{"compound": "MgCd3S2Se2", "space_group": "R3m, no. 160", "method": "HSE03", "computed smallest direct gap [eV]": 1.647, "hole effective mass (harmonic mean over directions) [mₑ]": 0.389}
{"compound": "HfGeO4", "space_group": "P-421m", "system": "(100) surface, 4.6 Å film", "method": "r²SCAN", "computed smallest direct gap [eV]": 3.441}